Computed values

LDA predicts that a (100) film of PdAg4Sn (about 9 Å thick (on the ordered crystal's own axes), with Au for the outermost Ag) has a work function of 5.26 eV.

r2SCAN+rVV10 predicts that the orthorhombic Cs3AgF4 (100) surface [#71] (6.0 Å film) has an electron affinity of 1.61 eV.

HSE06 predicts that monoclinic Cs4In2SeCl9 [#8] (far pair) (remark: doubtful) has a calculated widest gap near the Fermi level of 1.576 eV.

PBEsol predicts that the (100) surface of Hf4AlP [I422] (13.1 Å film) has a density of states within about 0.2 eV of the Fermi level of 0.592 states/eV per atom.

LDA predicts that neutral nitrogen in an interstitial position (N_{i}) in hexagonal Zr6FeGa2 [#189] (27-atom cell, from the pure elements) (remark: doubtful: it includes the strain energy of another functional's geometry) has a formation energy of -3.47 eV.

MS0 predicts that BaSr2V2O8 [R3m] has a mean electron effective mass of 2.12 m_e.

vdW-DF-cx predicts that a germanium-on-phosphorus substitution (GeP) (site 1 of 2) in monoclinic NaYP2O7 [#4] (1 in 8) (remark: doubtful: it includes the strain energy of another functional's geometry) has a substitution energy of 4.90 eV.

Experiment gives unstrained Tl3AsS3 (ellisite, R3m) a = 9.571, c = 6.989 Å (hexagonal axes, X-ray diffraction). PBEsol gives rhombohedral Tl3AsS3 [#160] (under +1.6% of biaxial strain in the (0001) plane) a lattice constant a of 9.598 Å and a lattice constant c of 6.848 Å.

HSE06 predicts that a neutral vacant germanium site (VGe) (site 1 of 4) in rhombohedral SnGe4S2Se3 [#160] (40-atom cell, from the pure elements) (remark: doubtful: it includes the strain energy of another functional's geometry) has a formation energy of -0.13 eV.

DSH predicts that a neutral Rb vacancy in CsRbAgSb [P21/m] (32-atom cell) has a net spin moment of the cell of 1 μB and a largest spin moment on one atom of 0.132 μB.

r2SCAN+SOC predicts that the (001) surface of Ti3W [Cmcm] (8.8 Å film) has a surface energy of 2.11 J/m2.

rev-vdW-DF2 gives a (110) slab of Hf4C3N (about 11 Å thick ({100} on the underlying cubic axes), with O for the outermost C) a density of states within about 0.2 eV of the Fermi level of 0.417 states/eV per atom.

PBEsol predicts that a tin-on-iron substitution (SnFe) in monoclinic MgFe2O4 [#10] (1 in 8) has a substitution energy of 0.58 eV.

HSE06 predicts that a neutral O vacancy (site 4 of 4) in Co2P2O7 [P21/c] (44-atom cell) (remark: not the ground state) has a mean outward shift of the defect site's first shell of neighbours of -0.215 Å and a largest shift of a host atom of 0.249 Å.

BEEF-vdW gives the rhombohedral PtNi3 (11-20) surface [#166] (3.9 Å film) a net magnetic moment of 0.67 μB/atom.

PBEsol predicts that Mg4TeSeS10 [P-1] (remark: doubtful: the cell and its end members may not have kept one structure) has an energy of mixing from Mg2TeS5 and Mg2SeS5 in the C2/c structure of -1.135 meV/atom.

HSE03 predicts that the monoclinic Ni2Al5 (001) surface [#15] (9.9 Å film) (remark: doubtful: it includes the strain energy of another functional's geometry) has a surface energy of 1.67 J/m2.

PBEsol predicts that the (11-20) surface of SrCuO6I [P312] (5.1 Å film) has a calculated band gap of 0.58 eV.

r2SCAN predicts that the (100) surface of Nb3AsP2 [Fdd2] (3.6 Å film) has an ionization energy of 4.50 eV.

LAK predicts that the hexagonal Ba2TlPCl2 (11-20) surface [#187] (8.9 Å film) has an ionization energy of 2.92 eV.

PET-MAD-S 1.6 (machine-learned potential) gives a neutral vacant nitrogen site (VN) (next to 3 Hf, 1 Sc and 2 Zr) in monoclinic ScHf2ZrN4 [#10] (32-atom cell, from the pure elements) a formation energy of 3.72 eV.

rVV10 gives a freestanding sheet of monoclinic Al2Se5 [#12] (4 layers) a mean electron effective mass of 0.24 m_e.

GAM predicts that the tetragonal Zr3Mn2Zn (101) surface [#123] (12.1 Å film) (remark: doubtful) has a work function of 3.38 eV.

PET-OMat-S (machine-learned potential) gives HfTi3Cr3N7 [R3m] a bulk modulus of 223 GPa.

r2SCAN+D3(BJ) predicts that trigonal Al4Se3SCl4 [#156] has an elastic constant C33 of 28.51 GPa, an elastic constant C44 of 5.59 GPa, an energy of mixing from AlSCl and AlSeCl in the P3m1 structure of 2.109 meV/atom and a Poisson's ratio (Hill average) of 0.260.

r2SCAN gives a phosphorus-on-sulfur substitution (PS) (next to 1 Ag, 1 Ga and 2 Zn) in monoclinic AgZnGaS3 [#8] (1 in 18) a lattice constant a of 12.94 Å, a lattice constant b of 3.791 Å, a lattice constant c of 5.679 Å, a mean distance from the doped site to its 4 nearest neighbours of 2.309 Å and a change in volume per atom of 0.092 %.

r2SCAN gives a mercury-on-indium substitution (HgIn) (site 2 of 3) in orthorhombic In2PAs [#24] (1 in 16) a calculated widest gap near the Fermi level of 0.398 eV and a calculated gap between filled and empty levels of 0.000 eV.

In the lab, LiIO3 (P63) shows a formation enthalpy of -120.31 kcal/mol, or -1.0434 eV/atom (298 K). PBEsol gives alpha-LiIO3 a formation energy of -1.12 eV/atom.

PET-MAD-S 1.6 (machine-learned potential) gives a neutral vacant indium site (VIn) in cubic ZrPtIn [#216] (24-atom cell, from the pure elements) a formation energy of 2.79 eV.

LDA predicts that a lead-on-arsenic substitution (PbAs) in tetragonal Cu3AsS4 (1 in 4) has a density of states within about 0.4 eV of the Fermi level of 0.347 states/eV per atom.

r2SCAN+rVV10 predicts that a neutral vacant iron site (VFe) in hexagonal FeIrGa [#189] (27-atom cell) has a density of states within about 0.4 eV of the Fermi level of 0.414 states/eV per atom, a spin polarisation near the Fermi level of -15.23 %, a net spin moment of the cell of 27.42 μB and a largest spin moment on one atom of 3.268 μB.

HSE06 predicts that the (100) surface of MnNi3 [I4/mmm] (8.8 Å film) has a net magnetic moment of 1.59 μB/atom.